N(CH₃)₃ adsorbed on the Al/Cu-terminated (001) surface of η2-CuAl, indexed with b < c < a
functional: RPBE//rev-vdW-DF2
remark: the same calculation in rev-vdW-DF2 missed its lab check
adsorption energy, with more negative values meaning stronger binding: -0.41 eV
formation energy w.r.t. CH₄(g) + NH₃(g) + H₂(g): 2.75 eV

the aqueous cleavage of the Si-O bond of SiF3-OSi(OH)3 (a cluster model of SiO2) by OH⁻, 1 further explicit water, etchant at 1 mol/L, associative path
functional: r2SCAN-D4/SMD//B3LYP-D4
remark: this method missed its lab check; with so few waters the separated reactants lie too high, so the etchant seems too reactive
free energy of the pre-reaction complex with respect to the isolated reactants at 25 °C: -46.1 kJ mol⁻¹
ΔG at 25 °C from the separated reactants to the first transition state (Si–O bond formation with hydrogen transfer): -38.8 kJ mol⁻¹
Gibbs energy change from the separated reactants to the first intermediate (adduct) at 25 °C: -113.3 kJ mol⁻¹
free energy of the second transition state (formation of the Si–O bond) relative to the isolated reactants at 25 °C: -80.0 kJ mol⁻¹
Gibbs free energy of the second intermediate (adduct) relative to the separated reactants at 25 °C: -79.6 kJ mol⁻¹
Gibbs free energy of TS3 (Si-O bond cleavage and H transfer) relative to the separated reactants at 25 °C: -31.5 kJ mol⁻¹

bare Ni(111) surface, ordered monolayer of the thiol C18H38S (R-SH → RS* + ½ H2, R = octadecyl), 3.85 molecules per nm², 1 per cell
functional: BEEF-vdW on rev-vdW-DF2 geometries
remark: this kind of calculation missed its lab check; such changes were mostly too negative
Φ_coated − Φ_uncoated: -1.66 eV

h-BN (P63/mmc), Mg on B's site next to N on B's site, at the measured lattice, charge 0, C1 symmetry, atom: the defect's N, with 3 N as neighbours
functional: hybrid DFT (HSE06)
highest single-atom vibrational wavenumber with all other atoms frozen: 1142 cm⁻¹

Si₂Ti (Fddd), unsupported (001) film with a thickness of 2.98 nm, made, with a the shortest axis and c the longest, 14 atomic layers, with 5.1 H atoms/nm² adsorbed in an ordered layer on the top face, 300 K, current along [1-10]
functional: PBEsol on rescaled r2SCAN geometries
remark: not checked against measurements
ballistic-limit G/W (chemical potential shift Δμ = -0.2 eV): 19.8 G₀/nm
ballistic-limit G/W (chemical potential shift Δμ = -0.1 eV): 18.6 G₀/nm
ballistic-limit G/W (chemical potential shift Δμ = +0.1 eV): 16.8 G₀/nm
ballistic-limit G/W (chemical potential shift Δμ = +0.2 eV): 17.3 G₀/nm

pre-abstraction complex for Al(CH₃)₃ + O → Al(CH₂)(CH₃)₂ + OH (gas phase), triplet
functional: PBE0-D3(BJ)//ωB97X-D3(BJ)
remark: not checked against measurements
relative enthalpy at 298 K (vs. separated reactants): -163.0 kJ mol⁻¹

Ni interstitial in a-Al₃O₃N, charge 0, mean over cells
functional: HSE06 on r2SCAN geometries
remark: not checked against measurements; a learned potential made the glass; a lower path may be missing
diffusion barrier for 10 Å of travel starting at the global-minimum site: 2.22 eV

N dangling bond (two Si back-bonds) carrying added F in the interface region of Si₃N₄ on polar Al₀.₂₅Ga₀.₇₅N, 1.8 Å into the amorphous Si3N4 from interface 2, the N face, (000-1), of Al0.25Ga0.75N against Si3N4
functional: DFT (r2SCAN)
remark: one site in one model; shallow levels aren't counted; a lower structure may be missing; the passivant doesn't stay bonded at the defect; the defect moves or rebonds away from this site; a nearby site is lower; a lower state of another sort isn't counted; the carrier is trapped on other atoms nearby
lowest-energy charge state with the Fermi level at the Al₀.₂₅Ga₀.₇₅N valence band edge: 1 e
most stable defect charge when the Fermi energy is at the bottom of the Al₀.₂₅Ga₀.₇₅N conduction band: -2 e

O-deficient orthorhombic Pca2_1 HfO₂ with uncompensated vacancies on 1.56% of the O sites, clamped to the polar phase's (001) plane at 0% biaxial strain, in its own lowest orientation, Hf32O63 cell
functional: r2SCAN+rVV10
remark: not checked against measurements
energy referenced to the polar Pca21 film: 0.0 meV per formula unit

amorphous In-Ga oxide (In:Ga = 3:1), In atom (bonded to 5 O; 2.92 Å from the defect) at interstitial H (charge -1; as a hydroxyl; nearest metals In at 2.3 Å, In at 2.4 Å, In at 2.7 Å, In at 2.9 Å and In at 2.9 Å)
functional: HSE06 on r2SCAN geometries
remark: such values missed their lab check, which had only other elements; a learned potential made the glass; metals trap two of the electrons, and in HSE06 such forms are almost never as stable as charge +1
C_Q(¹¹⁵In): 211 MHz

bare GaN(101̄0) surface, C atom (bonded to 2 H, C and Al, and to Ga of the surface) of intact adsorbed AlEt3, coverage 1.01 per nm²
functional: PBEsol ΔSCF on r2SCAN+rVV10 geometries
remark: its lab check passed, but had no case like this; at best metastable, as a reacted form is lower
EB(C 1s) (adsorbate-free surface E_vac = 0, calibrated to one experimental line): 289.47 eV

gas-phase dissociation FeCpEt(CO)2 → FeCpEt(CO) + CO
functional: ωB97M-V//ωB97X-D3(BJ)
remark: not checked against measurements; a ground state's spin is unsure
energy required to break the bond at T = 0 K: 1.14 eV